Calculated properties

Task: estimate the MACE-MPA-0 (machine-learned potential) result for Cd2EuSbAs in P-3m1, #164 (superlattice with 2/2 periodicity).
Answer: shear modulus (VRH average) 16.69 GPa, polycrystalline Young's modulus (Hill) 44.60 GPa, C11 77.56 GPa, C12 37.55 GPa, C13 28.74 GPa and C33 65.92 GPa